Simulation summary

At the r2SCAN level, the LaIrGe2 (110) surface in #63 shows a vacuum work function of 3.2 eV.

At the r2SCAN level, the Th2Cu2Sn (061) surface in #65 shows a vacuum work function of 3.5 eV.